First-principles data

crystal & space group & case & method & remark & result \\
\hline
AsH3 adsorbed on bare In0.5Ga0.5As(110) & - & coverage 0.69 per nm², intact & r2SCAN+rVV10 & the alloy is an ordered stand-in & surface deformation energy 0.10 eV; adsorbate distortion energy 0.09 eV; adsorbate-surface interaction energy E_int at the adsorbed geometry -0.83 eV; change in nonlocal dispersion energy on adsorption -0.18 eV; ΔZPE_ads 0.05 eV; harmonic wavenumber of the highest-frequency adsorbate mode 2254 1/cm \\
shorted metal-ferroelectric-metal structure of Pca2_1 Hf₀.₅Zr₀.₅O₂(001) with O-terminated IrO₂(100) as top and bottom electrodes & - & 8 cation planes thick, ordered alloy, rutile IrO2 strained to fit the film, abrupt single-domain model, polarization counted from cubic fluorite, with 1/2 N added for each outermost cation at its top interface, polarized away from the top interface & HSE06 band edges on the r2SCAN+rVV10 line-up & this method missed its lab check; an electrode reconstructed & Φn (P pointing away from the interface) 3.39 eV; φBn at the interface where P points from the film into the electrode 2.03 eV; p-type SBH (polarization away from the interface) 2.33 eV; hole SBH at the interface on the head side of the polarization vector 3.70 eV \\
short-circuited NiSi₂(111)/wz-Zn₀.₆₇Mg₀.₃₃O(0001)/NiSi₂(111) heterostructure with each electrode terminated by its Si plane & - & 8 cation planes thick, ordered alloy (minority cations in zigzag chains), epitaxially strained fluorite-structure NiSi₂, ideally abrupt interfaces, single polar domain & PBEsol on r2SCAN+rVV10 geometries & not checked against measurements; carriers spilled into the film in r2SCAN+rVV10, so barriers and fields reflect a pinned band edge, not the interface & internal electric field along the film normal (positive along the polarization) -0.1 MV/cm \\
bare RuO2(110) & - & recoil ejection of O from the surface, kick along the outward normal to the O atom, which has 2 O-Ru bonds to the surface and is outermost, 1.18 nm² cell at 0 K & r2SCAN+rVV10 on r2SCAN geometries & not checked against measurements; r2SCAN probably overstates the slab's magnetism & frozen-geometry removal energy E_rem of neutral O 5.72 eV \\
Al₃Ni₂ & P-3m1, trigonal & D5_13, shear on the (11-20) plane in the [0001] direction, remaining stresses relaxed to zero & r²SCAN & the indices depend on the axes' setting, which may be turned 180° about c from the usual one & ΔV/V0 at shear strain γ = 1.4% 0.0 %; ΔV/V0 at shear strain γ = 3.5% 0.1 %; ΔV/V0 at shear strain γ = 7% 0.3 %; ΔV/V0 at shear strain γ = 10.5% 0.6 %; ΔV/V0 at shear strain γ = 14% 1.0 %; ΔV/V0 at shear strain γ = 17.5% 1.5 % \\
InGaZnO4 & P2/m & Li on Zn's site next to interstitial F, with its cations ordered, net spin 1 μB at charge -1 and 0 μB at charge -2 & HISS & the pair isn't bound at some charges & mass-weighted lattice relaxation ΔQ between the -1 and -2 charge states 3.51 amu^½ Å; largest single-atom relaxation between charge states -1 and -2 0.35 Å \\
normal C–C bond with one extra S close to the SiO₂/4H-SiC interface on the polar faces (model 4) & - & 1.1 Å inside 4H-SiC from interface 1, SiO₂/4H-SiC on the (0001) Si face & HISS & one site in one model; not checked against measurements & dissociation energy for release of a free S atom, defect charge q = -1 in both initial and final states 1.43 eV; dissociation energy for release of a free S atom, defect charge q = -2 in both initial and final states 1.58 eV \\
ZrB2 & P6/mmm & Au migration by the vacancy mechanism, on Zr's site, paired with a vacancy of Zr & r²SCAN & this method missed its lab check; may not be converged with the cell's size & activation energy of diffusion at a fixed vacancy concentration 4.12 eV \\